non-crystalline In-Zn oxide of metal composition In:Zn = 1:2, O atom (bonded to 2 In and 2 Zn; 3.48 Å from the defect) at an O vacancy (charge +2; the missing O was bonded to 2 In and 2 Zn; nearest metals In at 2.2 Å, Zn at 2.2 Å, In at 2.3 Å, Zn at 2.8 Å and Zn at 3.4 Å) by HSE06 on r²SCAN geometries (remark: such values missed their lab check; a learned potential made the glass) => nuclear quadrupole coupling constant C_Q of ¹⁷O 1.78 MHz
amorphous multicomponent oxide with In, Ga and Zn cations in a mole ratio of 10:1:1, O atom (bonded to 3 In and 1 Zn at 1.89 to 2.25 Å), defect-free, melt-quenched sample 6 by LAK on r²SCAN geometries (remark: such values missed their lab check; a learned potential made the glass) => nuclear quadrupole coupling constant C_Q of ¹⁷O -1.27 MHz
non-crystalline In-Ga oxide of metal composition In:Ga = 1:2, O atom (bonded to 2 In and 1 Ga; 3.76 Å from the defect) (the higher in coupling of 2 such) at interstitial H (charge +1; as a hydroxyl; nearest metals Ga at 2.2 Å, Ga at 2.4 Å, Ga at 2.5 Å, In at 2.9 Å and Ga at 3.3 Å) by r2SCAN meta-GGA (remark: such values missed their lab check; a learned potential made the glass) => nuclear quadrupole coupling constant C_Q of ¹⁷O 5.95 MHz, asymmetry ηQ of the quadrupole coupling tensor 0.38
non-crystalline In-Ga oxide of metal composition In:Ga = 3:1, O atom (bonded to 3 In at 2.09 to 2.12 Å), defect-free, melt-quenched sample 7 by LAK on r²SCAN geometries (remark: such values missed their lab check; a learned potential made the glass) => nuclear quadrupole coupling constant C_Q of ¹⁷O 3.06 MHz
amorphous In-Ga oxide (In:Ga = 1:5), O atom (bonded to 3 Ga at 1.87 to 1.89 Å), defect-free, quenched sample 3 by r²SCAN with semicore states (remark: such values missed their lab check; a learned potential made the glass) => nuclear quadrupole coupling constant C_Q of ¹⁷O 6.16 MHz
amorphous In-Ga-Zn oxide (In:Ga:Zn = 5:1:3), O atom (bonded to 4 In; 3.62 Å from the defect) at interstitial H (charge +1; as a hydroxyl; nearest metals Zn at 2.6 Å, In at 2.6 Å, In at 2.7 Å, In at 2.7 Å and In at 2.8 Å) by r2SCAN meta-GGA (remark: such values missed their lab check; a learned potential made the glass) => nuclear quadrupole coupling constant C_Q of ¹⁷O 3.62 MHz, asymmetry ηQ of the quadrupole coupling tensor 0.58
amorphous multicomponent oxide with In, Ga and Zn cations in a mole ratio of 2:1:3, O atom (bonded to 1 In, 1 Ga and 2 Zn at 2.04 to 2.13 Å), defect-free, melt-quenched sample 6 by r²SCAN with semicore states (remark: such values missed their lab check; a learned potential made the glass) => nuclear quadrupole coupling constant C_Q of ¹⁷O 2.79 MHz
non-crystalline In-Zn oxide of metal composition In:Zn = 5:1, O atom (bonded to 4 In at 2.09 to 2.22 Å), defect-free, melt-quenched sample 3 by r²SCAN with semicore states (remark: such values missed their lab check; a learned potential made the glass) => nuclear quadrupole coupling constant C_Q of ¹⁷O -2.77 MHz
amorphous In-Ga-Zn oxide (In:Ga:Zn = 1:4:1), O atom (bonded to 1 In, 1 Ga and 1 Zn; 2.82 Å from the defect) at an O vacancy (charge 0; the missing O was bonded to 3 Ga; nearest metals Ga at 1.4 Å, Ga at 1.7 Å, Ga at 2.4 Å, Ga at 3.5 Å and In at 3.6 Å) by r2SCAN meta-GGA (remark: such values missed their lab check; a learned potential made the glass) => nuclear quadrupole coupling constant C_Q of ¹⁷O 5.54 MHz, asymmetry ηQ of the quadrupole coupling tensor 0.85
non-crystalline Ga-Zn oxide of metal composition Ga:Zn = 1:1, O atom (bonded to 1 Ga and 3 Zn at 1.85 to 2.11 Å), defect-free, melt-quenched sample 6 by LAK on r²SCAN geometries (remark: such values missed their lab check; a learned potential made the glass) => nuclear quadrupole coupling constant C_Q of ¹⁷O 2.94 MHz
non-crystalline In-Zn oxide of metal composition In:Zn = 1:1, O atom (bonded to 2 In and 2 Zn; 3.51 Å from the defect) at an O vacancy (charge 0; the missing O was bonded to 4 In; nearest metals In at 1.4 Å, In at 2.0 Å, In at 2.4 Å, In at 2.5 Å and Zn at 3.3 Å) by r2SCAN meta-GGA (remark: such values missed their lab check; a learned potential made the glass) => nuclear quadrupole coupling constant C_Q of ¹⁷O 2.04 MHz, asymmetry ηQ of the quadrupole coupling tensor 0.83
amorphous multicomponent oxide with In, Ga and Zn cations in a mole ratio of 3:1:1, O atom (bonded to 1 In, 1 Ga and 2 Zn; 2.82 Å from the defect) at an O vacancy holding two H (charge 0; as two H on metals; the missing O was bonded to 2 In and 1 Ga; nearest metals In at 1.8 Å, Ga at 2.0 Å, In at 2.9 Å, Zn at 3.1 Å and In at 3.3 Å) by HSE06 on r²SCAN geometries (remark: such values missed their lab check; a learned potential made the glass; includes a lasting rearrangement of the glass) => nuclear quadrupole coupling constant C_Q of ¹⁷O 2.98 MHz
amorphous multicomponent oxide with In, Ga and Zn cations in a mole ratio of 2:3:1, O atom (bonded to 1 In and 2 Ga; 2.89 Å from the defect) at an O vacancy holding one H (charge +1; as H on metal; the missing O was bonded to 1 In and 2 Ga; nearest metals Ga at 1.6 Å, In at 2.5 Å, Ga at 2.8 Å, Ga at 2.8 Å and In at 3.2 Å) by HSE06 on r²SCAN geometries (remark: such values missed their lab check; a learned potential made the glass; includes a lasting rearrangement of the glass) => nuclear quadrupole coupling constant C_Q of ¹⁷O 4.07 MHz
non-crystalline In-Ga oxide of metal composition In:Ga = 2:1, O atom (bonded to 3 In and 1 Ga; 2.43 Å from the defect) at an O vacancy holding one H (charge -1; as H on metal; the missing O was bonded to 2 In and 1 Ga; nearest metals Ga at 1.9 Å, In at 2.2 Å, In at 2.3 Å, In at 3.0 Å and In at 3.6 Å) by LAK on r²SCAN geometries (remark: such values missed their lab check; a learned potential made the glass; it may ionize in a larger cell; metals trap two of the electrons, and in HSE06 such forms are almost never as stable as charge +1; includes a lasting rearrangement of the glass) => nuclear quadrupole coupling constant C_Q of ¹⁷O -1.77 MHz
non-crystalline In-Zn oxide of metal composition In:Zn = 1:3, O atom (bonded to 2 In and 2 Zn; to 1 In and 2 Zn without the defect; 3.88 Å from the defect) at an O vacancy holding one H (charge +1; as H on metal; the missing O was bonded to 1 In and 3 Zn; nearest metals In at 1.8 Å, Zn at 2.1 Å, Zn at 2.2 Å, Zn at 2.2 Å and In at 3.3 Å) by r2SCAN meta-GGA (remark: such values missed their lab check; a learned potential made the glass) => nuclear quadrupole coupling constant C_Q of ¹⁷O -1.79 MHz, asymmetry ηQ of the quadrupole coupling tensor 0.39
amorphous Ga-Zn oxide (Ga:Zn = 1:2), O atom (bonded to 1 Ga and 2 Zn; 2.62 Å from the defect) at an O vacancy with one H 3.8 Å away (charge -1; as H on metal; the missing O was bonded to 2 Ga and 1 Zn; the metals nearest to the vacant site are Zn at 1.7 Å, Ga at 1.8 Å, Zn at 2.1 Å, Zn at 2.4 Å and Zn at 2.8 Å) by HSE06 on r²SCAN geometries (remark: such values missed their lab check; a learned potential made the glass; metals trap two of the electrons, and in HSE06 such forms are almost never as stable as charge +1) => nuclear quadrupole coupling constant C_Q of ¹⁷O 4.25 MHz
non-crystalline In-Zn oxide of metal composition In:Zn = 1:5, O atom (bonded to 4 Zn; 2.94 Å from the defect) at an O vacancy (charge +2; the missing O was bonded to 4 Zn; nearest metals Zn at 1.9 Å, Zn at 2.2 Å, Zn at 2.5 Å, Zn at 2.5 Å and Zn at 3.3 Å) by LAK on r²SCAN geometries (remark: such values missed their lab check; a learned potential made the glass) => nuclear quadrupole coupling constant C_Q of ¹⁷O 3.54 MHz
amorphous multicomponent oxide with In, Ga and Zn cations in a mole ratio of 2:1:1, O atom (bonded to 3 In and 1 Ga at 1.84 to 2.36 Å), defect-free, melt-quenched sample 8 by LAK on r²SCAN geometries (remark: such values missed their lab check; a learned potential made the glass) => nuclear quadrupole coupling constant C_Q of ¹⁷O -1.98 MHz
am-Ga2O3, O atom (bonded to 3 Ga; 3.72 Å from the defect) at an O vacancy holding one H (charge -1; as H on metal; the missing O was bonded to 3 Ga; nearest metals Ga at 1.6 Å, Ga at 1.9 Å, Ga at 2.1 Å, Ga at 3.2 Å and Ga at 3.4 Å) by r2SCAN meta-GGA (remark: such values missed their lab check; a learned potential made the glass; metals trap two of the electrons) => nuclear quadrupole coupling constant C_Q of ¹⁷O 5.66 MHz, asymmetry ηQ of the quadrupole coupling tensor 0.14
a-InGaZnO4 at a low density of 5.53 g/cm³, O atom (bonded to 1 In and 3 Zn; 2.91 Å from the defect) at an O vacancy holding one H (charge -1; as H on metal; the missing O was bonded to 1 Ga and 2 Zn; nearest metals Zn at 1.2 Å, Zn at 1.8 Å, Ga at 1.9 Å, Zn at 3.3 Å and Ga at 3.8 Å) by HSE06 on r²SCAN geometries (remark: such values missed their lab check; a learned potential made the glass; it may ionize in a larger cell; metals trap two of the electrons, and in HSE06 such forms are almost never as stable as charge +1) => nuclear quadrupole coupling constant C_Q of ¹⁷O 1.79 MHz
amorphous In-Ga-Zn oxide (In:Ga:Zn = 1:3:6), O atom (bonded to 1 Ga and 3 Zn; 3.26 Å from the defect) at interstitial H (charge -1; as a hydroxyl; nearest metals Zn at 2.6 Å, Zn at 2.6 Å, Zn at 2.6 Å, Ga at 2.7 Å and Zn at 2.7 Å) by HSE06 on r²SCAN geometries (remark: such values missed their lab check; a learned potential made the glass; metals trap two of the electrons, and in HSE06 such forms are almost never as stable as charge +1; includes a lasting rearrangement of the glass) => nuclear quadrupole coupling constant C_Q of ¹⁷O 1.25 MHz
amorphous multicomponent oxide with In, Ga and Zn cations in a mole ratio of 1:3:2, O atom (bonded to 2 Ga and 1 Zn; 3.62 Å from the defect) at interstitial H (charge +1; as a hydroxyl; nearest metals Ga at 2.3 Å, Zn at 2.4 Å, Zn at 2.5 Å, Zn at 2.7 Å and Ga at 2.9 Å) by LAK on r²SCAN geometries (remark: such values missed their lab check; a learned potential made the glass; includes a lasting rearrangement of the glass) => nuclear quadrupole coupling constant C_Q of ¹⁷O 4.68 MHz
non-crystalline In-Zn oxide of metal composition In:Zn = 2:1, O atom (bonded to 3 In and 1 Zn; 3.59 Å from the defect) at an O vacancy (charge +2; the missing O was bonded to 3 In; nearest metals In at 2.0 Å, In at 2.5 Å, In at 3.4 Å, In at 3.5 Å and In at 3.7 Å) by HSE06 on r²SCAN geometries (remark: such values missed their lab check; a learned potential made the glass) => nuclear quadrupole coupling constant C_Q of ¹⁷O 2.40 MHz
amorphous multicomponent oxide with In, Ga and Zn cations in a mole ratio of 1:1:4, O atom (bonded to 1 In and 3 Zn; 3.77 Å from the defect) at an O vacancy (charge +2; the missing O was bonded to 2 In and 2 Zn; nearest metals Zn at 2.2 Å, Zn at 2.2 Å, Ga at 2.7 Å, In at 2.8 Å and In at 2.9 Å) by HSE06 on r²SCAN geometries (remark: such values missed their lab check; a learned potential made the glass) => nuclear quadrupole coupling constant C_Q of ¹⁷O 2.91 MHz
amorphous multicomponent oxide with In, Ga and Zn cations in a mole ratio of 3:2:1, O atom (bonded to 3 Ga at 1.84 to 1.88 Å), defect-free, melt-quenched sample 6 by r²SCAN with semicore states (remark: such values missed their lab check; a learned potential made the glass) => nuclear quadrupole coupling constant C_Q of ¹⁷O 6.25 MHz
non-crystalline Ga-Zn oxide of metal composition Ga:Zn = 2:1, O atom (bonded to 1 Ga and 2 Zn at 1.80 to 1.97 Å), defect-free, melt-quenched sample 3 by r²SCAN with semicore states (remark: such values missed their lab check; a learned potential made the glass) => nuclear quadrupole coupling constant C_Q of ¹⁷O 5.72 MHz
amorphous Ga-Zn oxide (Ga:Zn = 1:5), O atom (bonded to 2 Ga and 1 Zn; 2.97 Å from the defect) at an O vacancy (charge 0; the missing O was bonded to 2 Ga and 1 Zn; nearest metals Ga at 1.6 Å, Ga at 1.8 Å, Zn at 2.5 Å, Zn at 3.0 Å and Zn at 3.4 Å) by LAK on r²SCAN geometries (remark: such values missed their lab check; a learned potential made the glass) => nuclear quadrupole coupling constant C_Q of ¹⁷O -3.32 MHz
amorphous multicomponent oxide with In, Ga and Zn cations in a mole ratio of 3:1:2, O atom (bonded to 1 In, 1 Ga and 2 Zn; 3.33 Å from the defect) at interstitial H (charge +1; as a hydroxyl; nearest metals In at 2.4 Å, In at 2.4 Å, Ga at 2.4 Å, Zn at 2.6 Å and Zn at 3.2 Å) by r2SCAN meta-GGA (remark: such values missed their lab check; a learned potential made the glass) => nuclear quadrupole coupling constant C_Q of ¹⁷O -2.08 MHz, asymmetry ηQ of the quadrupole coupling tensor 0.09
amorphous multicomponent oxide with In, Ga and Zn cations in a mole ratio of 2:1:2, O atom (bonded to 2 In and 2 Zn; 2.62 Å from the defect) at an O vacancy with one H 2.2 Å away (charge -1; as H on metal; the missing O was bonded to 3 In and 1 Ga; the metals nearest to the vacant site are Ga at 1.6 Å, In at 2.2 Å, In at 2.5 Å, In at 2.5 Å and Ga at 3.4 Å) by LAK on r²SCAN geometries (remark: such values missed their lab check; a learned potential made the glass; it may ionize in a larger cell; metals trap two of the electrons, and in HSE06 such forms are almost never as stable as charge +1) => nuclear quadrupole coupling constant C_Q of ¹⁷O 2.11 MHz
amorphous multicomponent oxide with In, Ga and Zn cations in a mole ratio of 1:2:1, O atom (bonded to 1 In, 1 Ga and 2 Zn; 3.76 Å from the defect) at an O vacancy holding one H (charge +1; as H on metal; the missing O was bonded to 1 In and 2 Zn; nearest metals Zn at 1.9 Å, In at 1.9 Å, Zn at 1.9 Å, Ga at 3.5 Å and Ga at 3.7 Å) by HSE06 on r²SCAN geometries (remark: such values missed their lab check; a learned potential made the glass; includes a lasting rearrangement of the glass; the sign means little, as η is near 1) => nuclear quadrupole coupling constant C_Q of ¹⁷O -1.17 MHz
non-crystalline In-Ga oxide of metal composition In:Ga = 1:1, O atom (neighbours Ga at 1.82 Å (which has 4 O), Ga at 1.89 Å (4 O), In at 2.18 Å (6 O); 3.84 Å from the defect) at an O vacancy holding one H (charge +1; as H on metal; the missing O was bonded to 1 In and 2 Ga; nearest metals Ga at 1.6 Å, In at 2.2 Å, Ga at 2.8 Å, In at 3.4 Å and Ga at 3.6 Å) by LAK on r²SCAN geometries (remark: such values missed their lab check; a learned potential made the glass; includes a lasting rearrangement of the glass) => nuclear quadrupole coupling constant C_Q of ¹⁷O 3.37 MHz, asymmetry ηQ of the quadrupole coupling tensor 0.59